1. Sb2Se2S (R-3m): the study of doping limits (r2SCAN+rVV10, against HSE06's band edges) E_CBM − E_pin for n-type doping 0.02 eV, lowest Fermi level attainable by p-type doping, referenced to the VBM -0.42 eV, lesser of the p-type doping limit above EV and the n-type doping limit below EC -0.42 eV